Task: estimate the r2SCAN+U result for CoCs$_{3}$O$_{4}$ (P2$_{1}$3, no. 198).
Answer: volumetric mass density 4.80 g/cc and energy above the convex hull of competing phases 58 meV atom⁻¹